Calculated properties

r²SCAN predicts that hexagonal rhenium(VI) oxide in P6₃22 has a lowest zone-center optical phonon frequency (negative if imaginary) of 202.6 cm^-1.
HSE06@PBE predicts that an ultrathin sheet of Hf₂Zr₃S₁₀ has a calculated minimum direct band gap of 2.250 eV.
GGA-PBEsol predicts that HfZrGe2O8 in I-4m2 (-1.5% biaxial strain in the (001) plane) has an out-of-plane strain normal to (001) of 1.016 %.
GGA-PBEsol predicts that orthorhombic ScIn₂AlN₄ in Cmmm has a lowest zone-center optical phonon frequency (negative if imaginary) of 101.4 cm^-1.